Calculated properties

crystal  space group  case  theory  remark  (−/+) charge transition level above the VBM [eV]  (−/+) charge transition level below the CBM [eV]
CdGaSbS  R3m  In on Cd's site  r2SCAN+rVV10 with HSE06 band edges  further charges may be stable  0.89  0.02
NaSi (sodium silicide)  C2/c, monoclinic  H interstitial defect  r2SCAN with HSE06 band edges  further charges may be stable  1.04  0.64